Simulation summary

FrRbAg$_2$Te$_2$ (space group P$\bar{3}$m1) was studied in AM05, where its θ$_D$^el equals 153.3 K.
Ag$_2$AlF$_5$ (space group Immm) was studied in PBEsol, where its θ$_D$^el equals 280.2 K.
Within PBEsol, NiGe$_2$ (space group Fm$\bar{3}$m) is found to have a θ$_D$^el of 294.2 K.
Within PBEsol, TiSi$_2$C$_3$ (space group Pmm2) is found to have a θ$_D$^el of 746.9 K.
K$_2$RbBiF$_6$ (space group R3) was studied in SevenNet-l3i5 (machine-learned potential), where its θ$_D$^el equals 204.1 K.
Au$_3$SnBiSb (space group Cmcm) was studied in MACE-MPA-0 (machine-learned potential), where its θ$_D$^el equals 114.1 K.
Ir$_3$Cu (space group P4/mmm) was studied in BEEF-vdW, where its θ$_D$^el equals 375.9 K.
Mg$_4$SiGeO$_8$ (space group P3m1) was studied in MACE-MPA-0 (machine-learned potential), where its θ$_D$^el equals 602.5 K.
SrV$_2$PdO$_8$ (space group P$\bar{3}$) was studied in PBEsol, where its θ$_D$^el equals 356.9 K.
Within PBEsol, MgSc2HfN4 (space group P2/m) is found to have a θ$_D$^el of 730.4 K.
Y$_2$RuSi (space group P4/mmm) was studied in HSE06, where its θ$_D$^el equals 332.2 K.
SrGeF$_6$ (space group R$\bar{3}$m) was studied in PBEsol, where its θ$_D$^el equals 318.5 K.
Within r2SCAN, Zr$_2$Si$_3$C$_5$ (space group Imm2) is found to have a θ$_D$^el of 628.2 K.
ScGaAlN$_3$ (space group I4mm) was studied in PBEsol, where its θ$_D$^el equals 845.2 K.
Pd$_2$AgAl (space group P4/mmm) was studied in HSE06, where its θ$_D$^el equals 306.7 K.
Within PBEsol, Sc$_2$SiS (space group R$\bar{3}$m) is found to have a θ$_D$^el of 421.1 K.